Computed values

DFT-HSE06 gives interstitial H close to the interface of Al₂O₃ on the In-terminated (001) surface of InAs (2.1 Å into the InAs from interface 2, the lower cation-terminated (001) face of InAs against Al2O3, bonded to 1 As at charge +1, bonded to 1 In at charge -1) (remark: one site in one model; includes a wider rearrangement of the stack; not converged with the cell's size; a charge may be bound only by the small cell; this method missed its lab check) a U_eff = E(q+1) + E(q−1) − 2E(q) at q = 0 of -0.69 eV.
DFT-r2SCAN gives an In atom (bonded to 4 O; to 5 O without the defect; 2.31 Å from the defect) at an O vacancy (charge +2; the missing O was bonded to 3 In and 1 Zn; nearest metals In at 2.3 Å, In at 2.3 Å, In at 2.6 Å, Zn at 2.7 Å and In at 3.3 Å) in amorphous InZnO_x (In/Zn = 2/1) (remark: such values missed their lab check, which had only other elements; a learned potential made the glass; includes a lasting rearrangement of the glass) a ¹¹⁵In C_Q of 219 MHz and an EFG asymmetry parameter η of 0.35.
LC-ωPBE-D3(BJ)/SMD//B3LYP-D4 predicts that H₂O₂ + Ta(O)(OH)₂(NHTa(O)(OH)₂) → Ta(O)(OH)₂(NH₂) + Ta(O)(OH)₂(OOH) (in water) (1 mol dm⁻³ in pure water, undissociated forms, no explicit solvent) (remark: checked against only a few measurements) has a Gibbs free energy of reaction at 25 °C of -28.5 kJ/mol.
r²SCAN+rVV10 with HSE06 band edges predicts that a Sb substitutional on Te in cubic ordered Mg₀.₇₅Cd₀.₂₅Te (P4̄3m) (alloy with ordered site occupancies) (remark: this method missed its lab check on levels) has an E_ZPL (electron capture, initial charge 0) of 1.76 eV, an E_rel (e⁻ capture at q = 0) of 0.37 eV, an average phonon energy for electron capture in charge state 0 of 24 meV, a lower-bound estimate of the Huang–Rhys parameter S for electron trapping in charge state 0 of 15.8, a classical CC-diagram barrier to nonradiative electron trapping by a defect of charge 0 of 1.29 eV and a spectral width of the emission at T = 300 K (e⁻ capture, initial q = 0) of 0.34 eV.
DD-PBE0 on HSE06 geometries predicts that a native O interstitial neighboring a native O interstitial in cubic yttrium sesquioxide (Ia3̄) (charge +1, spin 1/2, about C1 symmetry, nucleus: O with 4 Y at 2.22 to 2.35 Å, 2.95 Å from the atom with the most spin) has an isotropic ¹⁷O hyperfine constant A_iso of -2.25 MHz, a ¹⁷O anisotropic hfi parameter (A∥ − a)/2 of -2.72 MHz, a nuclear quadrupole coupling constant of ¹⁷O of 0.79 MHz and a spin-up minus spin-down electron count in the atom's Voronoi cell of 0.014 electrons.
RPBE//rev-vdW-DF2 predicts that RhCl* → Rh* + Cl* on Rh(100) has an intrinsic activation energy of the surface step, from the adsorbed reactant of 0.41 eV.
DFT-PBEsol gives the band of the rock of NH2 bonded to Si (mixed with the motion of the slab's own bonds; the higher in wavenumber of 2 such; one mode per cell) at the reacting site before the step N-H* + HfCl4 → N-HfCl3* + HCl on amorphous Si₃N₄ surface terminated with 4.3 NH₂ and 4.3 NH groups per nm² (1.2 nm² supercell) (remark: not checked against measurements; one small patch, and a learned potential made the glass) an integrated IR absorption intensity per cell, polarised along the surface normal of 18 km/mol.
r²SCAN+rVV10 gives Sr/Hf co-substituted wurtzite AlN with cation-site fractions of 12.5% Sr and 12.5% Hf (cell and ions relaxed to zero stress, single Al₃₆Sr₆Hf₆N₄₈ SQS cell) a cell volume per cation of 23.92 Å3, a unit-cell c/a ratio of 1.578 and an average internal structural parameter u of 0.3859.
BEEF-vdW on rev-vdW-DF2 geometries predicts that an ordered monolayer of the silanetriol C7H10O3Si (O-H* + R-Si(OH)3 → O-Si(OH)2R* + H2O, R = benzyl) on 4H-SiC(0001), with one OH on each top Si atom (remark: this kind of calculation missed its lab check; on the hexagonally stacked one of this polytype's two terraces; the silanes aren't cross-linked) has a molecular areal density of lowest energy per molecule (candidates 3.49, 4.07 and 4.88) of 3.49 molecules/nm².
PBE0-D3(BJ)/SMD//B3LYP-D4 predicts that the aqueous cleavage of the Si-Br bond of Si(SiH3)3-Br (a cluster model of silicon after a halogen's etch) by HO2⁻ (keeping its O-O bond) (3 additional explicit H₂O, etchant at 1 mol L⁻¹, alternative pathway (associative) rather than the lowest found) (remark: this method missed its lab check; rough, as a constrained structure stands in for a saddle) has an overall free-energy barrier ΔG‡ (25 °C, largest climb from the reactants or any earlier minimum) of 27.7 kJ/mol.
r²SCAN+rVV10 predicts that the reaction Si-N + CH3OH → Si-OCH3 + H-N of one molecule with one Si-N bond in amorphous SiOCN with 11% H (modelled as Si40O40N18C10H14) (at one 1.75 Å bond picked for a low product, with the attacked Si bonded to 2 O and 2 N, and the leaving N to 3 Si at angles of 125° and 126° to the bond, at the transition state) (remark: the glass is a bond-switching model) has a Bader atomic charge Q of the attacked silicon centre of 3.18 e, an AIM charge on the departing nitrogen atom of -2.14 e, a q_Bader(O of the molecule) of -1.30 e and a net Bader charge on the transferring H of 0.53 e.
r²SCAN ΔSCF on r²SCAN+rVV10 geometries predicts that a surface Ge atom (bonded to 3 Ge, and to Zr of the adsorbate; 0.3 Å below the adsorbate-free surface's top heavy atom) beside the adsorbed product of the step Zr(NMe2)4 → Zr(NMe2)3* + NMe2* on bare Ge(100) p(2×2) surface with tilted dimers (adsorbate coverage of 0.78 per nm²) (remark: its lab check passed, but had no case like this; a 3p hole stands in for the 3d one; the product may have lower forms) has an E_B(Ge 3d5/2) (adsorbate-free surface E_vac = 0, calibrated to one experimental line) of 33.51 eV, a ΔE_B(Ge 3d5/2) relative to the substrate line of -0.29 eV, an initial-state contribution to the Ge 3d5/2 core-level shift relative to the substrate peak of -0.32 eV and a Ge 3d5/2 final-state shift vs. the substrate line of 0.03 eV.
r²SCAN+rVV10 predicts that one Cs atom on free-standing monolayer 1H-MoSe2 with O in place of one Se of the upper face (where it lands from below) has a Bader charge of Cs of 0.89 e and a shortest Cs–Se interatomic distance of 3.49 Å.
HSE06 on r²SCAN geometries predicts that an O atom (bonded to 3 In and 1 Ga; 2.62 Å from the defect) at interstitial H (charge -1; as H on metal; nearest metals Ga at 1.5 Å, In at 2.0 Å, In at 2.8 Å, Ga at 3.1 Å and In at 3.5 Å) in amorphous In-Ga oxide (In:Ga = 1:1) (remark: such values missed their lab check; a learned potential made the glass; usually not the lowest form at this charge; the sign means little, as η is near 1) has a NQCC C_Q for ¹⁷O of -3.48 MHz.
rev-vdW-DF2 predicts that the reaction Al(CH3)3* + MoCl5* → Al(CH3)3Cl* + MoCl4* on Mo(111) (remark: this method puts whole depositions too far uphill) has a reaction energy for separately adsorbed reactants and products of 0.96 eV.
binary-encounter-Bethe (BEB) theory on G0W0 levels//ωB97X-D3(BJ) predicts that gaseous TaCl3(OiPr)2 (name: trichlorodiisopropoxotantalum) (remark: not checked against measurements) has an electron-impact TICS at 12 eV of 0.704 Å², an electron-impact TICS at 15 eV of 4.38 Å², an electron-impact TICS at 20 eV of 12.4 Å², an electron-impact TICS at 30 eV of 23.9 Å², an electron-impact TICS at 50 eV of 33.2 Å² and an electron-impact TICS at 70 eV of 35.2 Å².
DFT-r2SCAN gives cleavage fracture on a (111) plane decorated with Ge_Si substitutional defects in cubic elemental silicon (Si) (Fd3̄m) (Ge areal density 3.9 nm⁻², i.e. 1 per 2 in-plane primitive cells, uncharged cell, interlayer spacing 2.36 Å at the cut) a largest site magnetic moment with the two halves pulled rigidly apart by 1.4 Å of 0.12 μ_B, a largest site magnetic moment with the two halves pulled rigidly apart by 2.2 Å of 0.29 μ_B and a largest site magnetic moment with the two halves moved rigidly far apart of 0.31 μ_B.
G0W0@ωB97X-D3(BJ)//ωB97X-D3(BJ) gives gaseous GaMe2(OH) (name: hydroxodimethylgallium) a negative of the energy of occupied level 1 relative to vacuum, counted from the highest, degenerate levels grouped of 10.2 eV.
B3LYP-D4/C-PCM predicts that the second transition state in the aqueous cleavage of the Si-H bond of SiH-H on an edge of a ten-atom cage cut from silicon and capped with H, as on a (100) face (a cluster model of silicon) by NH2O⁻ (3 further explicit waters, etchant at 1 mol/L, associative path; at this point: Si-H breaks and H transfer) has a Si(central)–H(leaving) bond length of 2.128 Å and an imag. freq. (abs. value) of 540 cm-1.
DFT (LDA) gives (Ga, Lu) co-doped layered hexagonal AlN with 4.17% Ga and 4.17% Lu on the cation sites, layers held flat (cell and ions relaxed to zero stress, single Al₄₄Ga₂Lu₂N₄₈ SQS cell) (remark: the same calculation in HSE06 missed its lab check) a calculated band gap E_g (counting any defect levels) of 3.21 eV.
r²SCAN+rVV10 gives a ferroelectric Pca2_1 Hf₀.₅Zr₀.₅O₂(001) film sandwiched between Ti-terminated TiN(111) electrodes under short-circuit conditions (8 cation planes thick, ordered alloy, at +1% biaxial strain, rock-salt TiN strained to fit the film, abrupt single-domain model, polarization counted from cubic fluorite, at the interface that the polarization points toward) (remark: not checked against measurements; the film reconstructed here) a distance between the film's outermost cation plane and the first electrode plane of 2.62 Å, an out-of-plane buckling of the electrode's atomic layer adjacent to the film of 0.17 Å, a Bader charge per unit area of the electrode half nearer the interface of 5.35 e/nm², an average Bader charge of the film's outermost O atoms of -1.40 e and a signed distance from the film's outermost cation plane to its outermost oxygen atom (outward positive) of 1.51 Å.
LC-ωPBE-D3(BJ)/SMD//B3LYP-D4 gives the aqueous cleavage of the Ti-N bond of TiF3-NHTi(OH)3 (a cluster model of the oxidised surface of a nitride of Ti) by F⁻ (3 further explicit waters, etchant at 1 mol/L, a path on which the metal first binds the new group) (remark: this method missed its lab check; includes the metal's uptake of water; the metal may hold too few waters; forms with a further bridge, which can be much lower, were left out) a reactant-complex free energy at 25 °C, referenced to the free reactants of -73.5 kJ/mol, a Gibbs free energy of the first transition state (Ti-F bond formation) relative to the separated reactants at 25 °C of -37.9 kJ/mol, a G_rel of the intermediate after coordination of a new non-water ligand to the metal and before bond cleavage (25 °C, reference: separated reactants) of -97.2 kJ/mol and a free energy of the product complex with respect to the isolated reactants at 25 °C of -160.6 kJ/mol.
r²SCAN on r²SCAN+rVV10 geometries gives an F atom (bonded to Zr of the surface) of intact adsorbed ClF3 on monoclinic ZrO₂(1̄11) hydroxylated to 4.5 bridged OH groups/nm² (adsorbate coverage of 0.75 per nm²) (remark: at best metastable, as a reacted form is lower) a ground-state QTAIM charge of F of -0.62 e, a q_Bader(F) with the core hole (hole charge included) of 0.01 e and a gain in QTAIM electron population of the adsorbate due to the core hole (exaggerates the charge transfer) of 0.26.
rev-vdW-DF2 gives a layer of F adatoms on Ni/Si-terminated NiSi(010) (b < a < c, 5.2×10¹⁴ F atoms/cm²) (remark: this method missed its lab check on pure metals) a ⟨E_ads⟩ per F, reference HF(g) − ½ H₂(g), negative if exothermic of -1.59 eV.
PBEsol on rescaled r²SCAN geometries gives a free-standing 1.86 nm thick (0001) film of Ti (P63/mmc) (8 atomic layers, 300 K, current along [11-20]) (remark: not checked against measurements; functionals differ widely on its moments) a ballistic conductance normalised to width of 19.9 G₀/nm, an area-specific ballistic conductance G_bal/A of 0.842 ×10¹⁵ S/m², a ballistic G/A as a fraction of the bulk value of 1.29, a conductivity normalised by its bulk value at the same constant τ of 1.03 and a G↑/(G↑ + G↓) in the ballistic limit (↑ = majority spin) of 50 %.
HSE06 ΔSCF on r²SCAN+rVV10 geometries gives an Al atom (in C4H10AlO; bonded to O and C, and to 3 O of the surface) of the adsorbed product of the step O-H* + AlMe2(OiPr) → O-AlMe(OiPr)* + CH4 on chlorinated α-phase Al₂O₃(0001) bearing 5.1 terminal chlorine (Cl) and 5.1 bridging OH groups per nm² (adsorbate coverage of 0.73 per nm²) (remark: its lab check passed, but had no case like this; its calibration, in a metal, may not carry over; the product may have lower forms) an E_B(Al 2p3/2) (adsorbate-free surface E_vac = 0, calibrated to one experimental line) of 81.19 eV.
optB88-vdW//rev-vdW-DF2 predicts that the HI* to H* + I* step over Si-terminated tetragonal WSi₂(112) pre-covered by I at 6.4 per nm² (1.24 nm² surface supercell) (remark: the same calculation in rev-vdW-DF2 missed its lab check on clean surfaces' barriers; the surface itself rearranges) has an intrinsic activation energy of the surface step, from the adsorbed reactant of 0.62 eV, a reverse barrier height, E_b,rev, from products at infinite separation on the surface of 1.51 eV, a transition-state energy relative to the gas-phase reactant of 0.28 eV and a coverage-induced shift of the transition-state energy from its clean-surface value, both relative to the gas phase of 0.61 eV.
DFT-r2SCAN gives an In atom (bonded to 5 O; 3.73 Å from the defect) at an O vacancy (charge +2; the missing O was bonded to 3 In and 1 Zn; nearest metals Zn at 2.4 Å, In at 2.4 Å, In at 2.5 Å, In at 2.7 Å and In at 2.9 Å) in amorphous In-Ga-Zn-O (In:Ga:Zn = 1:3:6) (remark: such values missed their lab check, which had only other elements; a learned potential made the glass; includes a lasting rearrangement of the glass) a ¹¹⁵In C_Q of -178 MHz and an EFG asymmetry parameter η of 0.83.
G0W0@ωB97X-D3(BJ)//ωB97X-D3(BJ) predicts that gaseous Ru(MeCp)2 (name: bis(methylcyclopentadienyl)ruthenium) (remark: not checked against measurements) has a negative of the energy of occupied level 19 relative to vacuum, counted from the highest, degenerate levels grouped of 22.3 eV, a negative of the energy of occupied level 20 relative to vacuum, counted from the highest, degenerate levels grouped of 23.7 eV and a negative of the energy of occupied level 21 relative to vacuum, counted from the highest, degenerate levels grouped of 26.7 eV.
rev-vdW-DF2 gives cyclo[C(CC)CCHCHCH]* → cyclo[C(CC)CCCHCH]* + H* on Al/Ru-terminated RuAl(110) (remark: not checked against measurements) a reaction energy for separately adsorbed reactants and products of 0.09 eV.
HSE06 on r²SCAN geometries gives a Zn atom (bonded to 4 O; 3.11 Å from the defect) at interstitial H (charge -1; as a hydroxyl; nearest metals Ga at 2.4 Å, In at 2.5 Å, In at 2.6 Å, Ga at 2.9 Å and In at 3.1 Å) in amorphous In-Ga-Zn-O (In:Ga:Zn = 3:1:1) (remark: such values missed their lab check; a learned potential made the glass; it may ionize in a larger cell; metals trap two of the electrons, and in HSE06 such forms are almost never as stable as charge +1; includes a lasting rearrangement of the glass) a ⁶⁷Zn quadrupolar coupling constant C_Q of 19.5 MHz.
LAK on r²SCAN geometries predicts that diamond (space group Fd-3m) doped with 0.781 at.% substitutional antimony on carbon sites (1.4×10²¹ atoms/cm³) (periodic dopants in charge state q = 0, undoped lattice parameters from r2SCAN, w/o SOC) (remark: not checked against measurements) has an electron Fermi energy (E_F − E_c) from the unperturbed host band structure at the same carrier concentration of 0.262 eV and a Fermi-level DOS of the undoped crystal in the rigid-band approximation (RBA) at the same electron density n of 8e+21 per eV per cm³.